DFT results

Q: What does r2SCAN+rVV10 give for Li₂ZrF₆ (space group P-31m)?
A: The isochoric thermal pressure coefficient γV at room temperature from r²SCAN is 3.93 MPa/K.

Task: estimate the r2SCAN meta-GGA result for NbAl₄ (space group I4/m).
Answer: mass density 4.16 g cm⁻³, energy relative to competing phases 127 meV atom⁻¹, crystal binding energy relative to isolated atoms 4.42 eV per atom and DOS(EF) 0.55 per eV per atom

Task: estimate the r2SCAN+rVV10 result for Rb₃AsSe₄ (space group I-43m).
Answer: mass density 3.95 g cm⁻³, energy relative to competing phases 37 meV atom⁻¹ and crystal binding energy relative to isolated atoms 3.00 eV per atom

Q: What does r2SCAN meta-GGA give for LuOF (space group R-3m)?
A: The mass density is 9.29 g cm⁻³, the energy relative to competing phases is 14 meV atom⁻¹ and the crystal binding energy relative to isolated atoms is 6.77 eV per atom.

Q: What does r2SCAN+U give for Fe4O3F5 (space group Cmcm)?
A: The net spin moment is 0.08 Bohr magnetons per atom.

Task: estimate the DFT (PBE) result for ErIrSn (space group P-62m).
Answer: mass density 12.61 g cm⁻³ and DOS(EF) 0.62 per eV per atom

Task: estimate the DFT (PBE) result for Ba₂LuBiO₆ (space group R-3).
Answer: mass density 7.87 g cm⁻³, energy relative to competing phases -80 meV atom⁻¹ and crystal binding energy relative to isolated atoms 5.33 eV per atom

Measurements on CrO3 (Ama2) find a band gap of 2.0 eV.
Q: What does HSE06 hybrid DFT give for CrO₃ (space group Ama2)?
A: The calculated minimum vertical gap between the valence and conduction bands is 3.64 eV.

Q: What does r2SCAN meta-GGA give for TiCuBe (space group Imma)?
A: The shear modulus is 84 GPa and the tensile modulus is 210 GPa.

Task: estimate the HSE06 hybrid DFT result for Rb2Al2H3 (space group C2/m).
Answer: calculated minimum vertical gap between the valence and conduction bands 1.02 eV

Task: estimate the DFT (PBEsol) result for NaRu₂As₂ (space group Pnma).
Answer: mass density 6.28 g cm⁻³ and DOS(EF) 0.54 per eV per atom

Task: estimate the GLLB-SC result for HgPtSe3 (space group R-3).
Answer: calculated difference between the direct and fundamental band gaps (GLLB-SC) 0.25 eV

Task: estimate the r2SCAN meta-GGA result for L21 ScPd₂Al.
Answer: mass density 7.41 g cm⁻³, energy relative to competing phases -44 meV atom⁻¹, crystal binding energy relative to isolated atoms 4.92 eV per atom and DOS(EF) 0.46 per eV per atom

Q: What does r2SCAN+rVV10 give for Cs₂LiYBi₂ (space group Ibam)?
A: The average volume per atom is 40.8 A^3/atom.

Task: estimate the r2SCAN+rVV10 result for BaMg₂V₂O₈ (space group R-3).
Answer: calculated minimum vertical gap between the valence and conduction bands 4.15 eV

Task: estimate the r2SCAN meta-GGA result for LuOCl (space group P2₁3).
Answer: net spin moment 0.00 Bohr magnetons per atom

Q: What does HSE06 hybrid DFT give for Cs₂RhTlH₆ (space group Fm-3m)?
A: The calculated band gap is 2.54 eV.

Q: What does r2SCAN meta-GGA give for KIrPtSb2 (space group P4/nmm)?
A: The bulk modulus B is 36 GPa.

Task: estimate the G0W0 with spin-orbit coupling result for CsBiO2 (space group C2/c).
Answer: calculated band gap 3.97 eV

Task: estimate the r2SCANh result for LuSBr (space group Cmcm).
Answer: formation energy -2.28 eV per atom

Q: What does HSE06 hybrid DFT give for Sr₂Ge₃O₈ (space group C2/m)?
A: The average volume per atom is 12.6 A^3/atom.

Task: estimate the r2SCAN+rVV10 result for Ba₃Eu₂O₅Br (space group Pmmm).
Answer: average volume per atom 22.2 A^3/atom

Task: estimate the r2SCAN meta-GGA result for MnNi₃ (space group P6₃/mmc).
Answer: formation energy -0.17 eV per atom

As measured, Ag0.5Cd0.5 (alloy, Pm-3m) has a formation enthalpy of -7.74 kJ/mol (304 K, liquid tin solution calorimetry).
Task: estimate the r2SCAN meta-GGA result for AgCd (space group P2₁3) (spin polarization neglected).
Answer: formation energy -0.03 eV per atom